Crystal  Symmetry  System  Functional  Remark  Result
oxygen vacancy near the a-Al<sub>2</sub>O<sub>3</sub>/a-InGaZnO<sub>4</sub> interface  -  3.9 Å into the amorphous InGaZnO4 from interface 2, at a site bonded to 3 Ga + 1 Zn, Fermi level at the VBM of amorphous InGaZnO4, against O2 molecules  DFT (r2SCAN)  one site in one model; not converged with the cell's size; an unsure charge correction; a lower structure may be missing; not checked against measurements  formation energy (charge +2) -0.47 eV
a-HfSiO<sub>4</sub>  -  one He atom, at one cell's bottleneck, in a ring of 3 Hf, 4 Si and 7 O atoms, centred 1.92 Å from the nearest atom of the undisturbed glass, closest contact He to O 2.16 Å  r²SCAN+rVV10  not checked against measurements; a learned potential made the glass  barrier to permeation (highest point of the easiest path through the glass, relative to the free gas) 0.71 eV; barrier to diffusion (highest point of the easiest path through the glass, relative to the lowest site) 0.76 eV; zero-point correction to the barrier to permeation 0.07 eV
the gas-phase dissociation Zr(OiPr)4⁺ → Zr(OiPr)3⁺ + OiPr  -  -  ωB97M-V//ωB97X-D3(BJ)  not checked against measurements  dissociation energy at 0 K 1.95 eV
bare anatase TiO2(101)  -  reaction Ti(Me2amd)* + H(Me2amd)(g) → Ti(Me2amd)2* + H* (on O) (Me2amd = N,N'-dimethylacetamidinate) at a top Ti atom (originally bonded to 5 O), 1.55 nm² cell  RPBE//r²SCAN+rVV10  not checked against measurements; a state may be metastable  reaction energy of the ligand's uptake 0.90 eV
dissociation of gas-phase SiH<sub>2</sub>(CO)⁺ into SiH(CO)⁺ and H  -  -  ωB97M-V//ωB97X-D3(BJ)  not checked against measurements  dissociation energy at 0 K 2.45 eV
cation-deficient wurtzite GaN with 4.17% of cation sites vacant to compensate Si on 12.5% of cation sites  -  stress-free, one quasi-random Ga40Si6N48 cell  DFT (PBEsol)  not checked against measurements  longitudinal sound speed along c at open circuit 8.04 km/s
near-interface N vacancy in Si<sub>2</sub>N<sub>2</sub>O/Si(001)  -  3.2 Å into the amorphous Si2N2O from interface 2, at a site bonded to 3 Si  DFT (r2SCAN)  one site in one model; a metastable level in HSE06; the same calculation in HSE06 missed its lab check  transition level above valence band of Si (0/-1) 0.61 eV
amorphous Si<sub>3</sub>N<sub>4</sub> with 4.3 NH<sub>2</sub> and 4.3 NH per 100 Å² of surface  -  SiH3Cl adsorbed, 1.16 nm² cell  transition-state theory on optB88-vdW//r²SCAN+rVV10  not checked against measurements; one patch of a glass that a learned potential made; the slab has a lower form  Arrhenius activation energy of molecular desorption (250 °C) 0.75 eV; log10 of the rate constant of molecular desorption in s⁻¹ (150 °C) 8.0; log10 of the rate constant of molecular desorption in s⁻¹ (250 °C) 9.7; log10 of the rate constant of molecular desorption in s⁻¹ (350 °C) 10.9; log10 of the rate constant of molecular desorption in s⁻¹ (450 °C) 11.7
reaction Al(CH3)3* → Al(CH3)2* + CH3* on Al-terminated θ-CuAl2(001) precovered with 2.2 dmap per nm²  -  1.83 nm² cell, dmap: 1-dimethylamino-2-propoxide  harmonic transition-state theory on rev-vdW-DF2  this method missed its lab check on clean surfaces' barriers; the surface itself rearranges; the layer rearranges into a higher form than its reference, and a lower one may exist; getting through the layer probably has a higher barrier; may be too fast, as any rise to the separated fragments isn't counted  log10 of the forward rate constant in s⁻¹ (200 °C) 1.9; log10 of the forward rate constant in s⁻¹ (300 °C) 3.7; log10 of the forward rate constant in s⁻¹ (400 °C) 5.0; log10 of the reaction probability per collision from the gas (300 °C, if the layer doesn't block it) -5.2
amorphous In-Ga oxide (In:Ga = 1:1)  -  O atom (neighbours Ga at 1.84 Å (which has 4 O), Ga at 1.88 Å (5 O), In at 2.24 Å (5 O); 3.86 Å from the defect) at an O vacancy (charge +2; the missing O was bonded to 2 In and 1 Ga; nearest metals In at 2.1 Å, In at 2.7 Å, Ga at 3.0 Å, Ga at 3.1 Å and Ga at 3.2 Å), 1 eV broadening, energy scale calibrated to ZnO's measured peak  r²SCAN with a full core hole  such values missed their lab check; a learned potential made the glass; includes a lasting rearrangement of the glass  onset of the O K-edge absorption (where the cross-section reaches 0.25 Mb) 532.24 eV; centroid of the O K-edge absorption (over 528 to 548 eV) 538.77 eV; peak energy of the O K-edge absorption (1st of 3 peaks) 534.8 eV; peak energy of the O K-edge absorption (2nd of 3 peaks) 538.2 eV; peak energy of the O K-edge absorption (3rd of 3 peaks) 544.2 eV
clean, unfunctionalized surface of amorphous HfO<sub>2</sub>  -  full inhibitor layer of (dimethylamino)trimethylsilane (bound by SiMe3(NMe2) → SiC3H9* + C2H6N*), 1.19 nm² cell, 0.8 molecules per nm²  r²SCAN+rVV10  one more molecule would fit; one patch of a glass that a learned potential made; sensitive to the site  highest occupied level of the slab (relative to vacuum) -4.65 eV; lowest unoccupied level of the slab (relative to vacuum) -1.76 eV
[In(C<sub>2</sub>H<sub>6</sub>O<sub>2</sub>)(H<sub>2</sub>O)<sub>5</sub>]³⁺ complex in water  -  octahedral, singlet, ligand bound by 1 alcohol OH, protonated at alcohol O and coordinated alcohol O; ligand, in any protonation state: ethylene glycol  ωB97M-V/SMD//B3LYP-D4 with 12 explicit outer waters  a species may have a lower form  total intrinsic atomic orbital charge on the outer waters 0.86 e
aluminum  Fm-3m  free-standing [100] nanowire (d = 1.03 nm), 21 atoms per repeat  DFT (r2SCAN)  -  share of the bulk's bonds lost in the ideal cut (bonds of up to 3.38 Å) 27 %; share of undercoordinated atoms in the ideal cut 76 %
cobalt disilicide  Fm-3m  fluorite-type structure, under a constant hydrostatic pressure of 4 GPa, in tension along [100], other stresses relaxed, stress and strain counted from the hydrostatic state  DFT (r2SCAN)  run without spin, though a magnetic state lies lower at the highest stress; past the first instability in r2SCAN  transverse strain (along [010], at 60% tensile strain) -10.6 %; transverse strain (along [010], at 62.5% tensile strain) -10.7 %; transverse strain (along [010], at 65% tensile strain) -10.8 %; transverse strain (along [010], at 67.5% tensile strain) -10.9 %
adsorbate-free Ag(111) surface  -  ordered monolayer of the thiol C12H10S (R-SH → RS* + ½ H2, R = biphenyl-4-yl), 3.47 molecules per nm², 1 per cell  rev-vdW-DF2  not checked against measurements; without the metal adatoms that real thiolates bind  reaction energy per molecule (from the uncoated surface and the gas, negative if favourable) -1.40 eV; reaction energy per area (from the uncoated surface and the gas, negative if favourable) -4.9 eV/nm²
In<sub>2</sub>RhLa  Cmcm  r2SCAN structure, axes a < c < b  LAK + Boltzmann transport with a constant relaxation time  the same calculation in r2SCAN missed its lab check on Hall coefficients for a constant mean free path  ordinary weak-field Hall coefficient at 295 K (negative if electron-like) (field along a) -1.58 ×10⁻¹⁰ m³/C; ordinary weak-field Hall coefficient at 295 K (negative if electron-like) (field along b) 7.83 ×10⁻¹⁰ m³/C; ordinary weak-field Hall coefficient at 295 K (negative if electron-like) (field along c) 1.59 ×10⁻¹⁰ m³/C; ordinary weak-field Hall coefficient at 295 K (negative if electron-like) (averaged over directions) 2.62 ×10⁻¹⁰ m³/C
the gas-phase dissociation GeCl3(dmp) → GeCl2(dmp) + Cl  -  dmp: 3-dimethylaminopropyl  B2GP-PLYP-D3(BJ)//ωB97X-D3(BJ)  not checked against measurements  bond dissociation energy at 0 K 3.73 eV
gaseous Ir(cod)⁻  -  triplet, anion of: (1,5-cyclooctadiene)iridium  ωB97X-D3(BJ)  -  zero-point energy 4.928 eV
w-AlN:Er with Er at 41.7% of cation sites  -  stress-free, one quasi-random Al28Er20N48 cell  r²SCAN+rVV10  -  density 6.375 g/cm³; effective polar phonon frequency (perpendicular to c) 530 cm-1; effective polar phonon frequency (along c) 446 cm-1
bare RuAl(110)  -  surface Ru atom (bonded to 6 Al and 4 Ru, and to Cl of the adsorbate; 0.1 Å above the adsorbate-free surface's top heavy atom; one of 2 alike) beside reacted AlMeCl2 (split into CH3AlCl (on Ru) and Cl (on Al and Ru)), coverage 1.00 per nm²  PBEsol ΔSCF on r²SCAN+rVV10 geometries  its lab check passed, but had no case like this; other products may be lower  core-level Ru 3d5/2 binding-energy shift (relative to the substrate's own line) -0.03 eV
amorphous InGaZnO_x (In/Ga/Zn molar ratio 2/1/3)  -  Ga atom (bonded to 5 O; 2.66 Å from the defect) at an O vacancy holding one H (charge -1; as H on metal; the missing O was bonded to 1 In, 2 Ga and 1 Zn; nearest metals Ga at 1.3 Å, In at 1.7 Å, Zn at 2.7 Å, Ga at 3.1 Å and Zn at 3.3 Å)  HSE06 on r²SCAN geometries  such values missed their lab check; a learned potential made the glass; metals trap two of the electrons, and in HSE06 such forms are almost never as stable as charge +1  quadrupole coupling C_Q of ⁷¹Ga 26.0 MHz
the product complex of the gas-phase protolysis Ru(EtCp)2 + HCl → Ru(EtCp)Cl + EtCpH  -  singlet; EtCpH: 1-ethylcyclopentadiene  r²SCAN-D4//ωB97X-D3(BJ)  not checked against measurements  enthalpy at 298 K relative to the separated reactants 15.0 kJ/mol
gas-phase dissociation SbMe2(SMe) → SbMe2 + SMe  -  -  B2GP-PLYP-D3(BJ)//ωB97X-D3(BJ)  not checked against measurements  bond dissociation energy at 0 K 2.53 eV
Pca2₁ Hf<sub>0.5</sub>Zr<sub>0.5</sub>O<sub>2</sub> with 12.5% Ce on the cation sites  -  stress-free, one quasi-random Hf14Zr14Ce4O64 cell, single domain, axis 1 the long one and 3 along the polarization as counted from fluorite  r²SCAN+rVV10  -  clamped-ion piezoelectric constant e33 0.64 C/m²; internal-strain part of the piezoelectric constant e33 -2.29 C/m²; clamped-ion elastic constant C33 423 GPa
solid Al(C14H26N3)(Et)2 (C14H26N3 has SMILES CC(C)(C)NCc1ccc(CNC(C)(C)C)[n-]1)  -  molecular crystal, space group P21/c, 4 formula units per primitive cell  r²SCAN-D4//rev-vdW-DF2  the same calculation in rev-vdW-DF2 missed its lab check on differences between like compounds; the molecule's bonding changes as it leaves the crystal  static sublimation energy (no vibrations) 136.7 kJ/mol; sublimation enthalpy at 298 K (estimated as the static energy minus 2RT) 131.7 kJ/mol; D4 dispersion part of the static sublimation energy 82.2 kJ/mol
Ge(001)-(2×1):H surface, apart from the reacting sites  -  reaction BH3(g) → BH2* + H* (dissociative adsorption) at the two atoms of one dimer (bare Ge and bare Ge), 2.56 nm² cell  transition-state theory on rev-vdW-DF2//r²SCAN+rVV10  r2SCAN+rVV10 missed its lab check on barriers  log10 of the rate constant of crossing the barrier in s⁻¹ (from the adsorbed state, 300 °C) 12.1
diamond cubic silicon  Fd-3m  Re at a substitutional site (ReSi), charge -1  DFT (PBEsol)  from a small supercell, whose images affect the defect strongly  distance from Re to Si (the 4 nearest Si) 2.33 Å; stretching force constant between Re and Si (the 4 nearest Si) 12.6 eV/Å²
gas-phase reaction Al(CH3)3 + SiH3NHSiH3 → Al(N(SiH3)2)(CH3)2 + CH4  -  second reactant: a molecular model of an imide bridge; surface modeled: silicon nitride  PW6B95-D3(BJ)//ωB97X-D3(BJ)  not checked against measurements  reaction enthalpy at 298 K -119.2 kJ/mol
ZrO<sub>2</sub>:Mg (3.12 cat%) in the monoclinic P21/c phase with compensating V_O on 1.56% of sites  -  clamped to the polar phase's (001) plane at +1% biaxial strain, in its own lowest orientation, one quasi-random Zr31MgO63 cell  DFT (LDA)  not checked against measurements  shortest edge of the pseudocubic cell 5.064 Å; middle edge of the pseudocubic cell 5.203 Å; longest edge of the pseudocubic cell 5.255 Å
[Zn(C<sub>2</sub>H<sub>3</sub>N)(H<sub>2</sub>O)<sub>5</sub>]2+ in water  -  octahedral, singlet, ligand bound by 1 N; ligand, in any protonation state: acetonitrile  B3LYP-D4/C-PCM with no outer waters  -  O-H bond length of the most positive H 0.972 Å; zero-point energy 440.6 kJ/mol; coordination number of Zn 6
the reaction CH3C(O)O* → CH2C(O)O* + H* on Ru(0001)  -  -  rev-vdW-DF2  this method missed its lab check  activation barrier from the adsorbed reactant 0.82 eV
the gas-phase dissociative ionization e⁻ + V(SiH3)Cl3 → VCl3 + SiH3⁺ + 2 e⁻  -  -  r²SCAN-D4//ωB97X-D3(BJ)  not checked against measurements  thermochemical threshold energy at 0 K 9.84 eV